When Cu substituting for Pd (5-fold site) in LaPPd2Sb (space group No. 67) (sublattice concentration 1/12) is calculated with r²SCAN+SOC (remark: doubtful: it includes the strain energy of another functional's geometry), the substitution energy is 0.9 eV.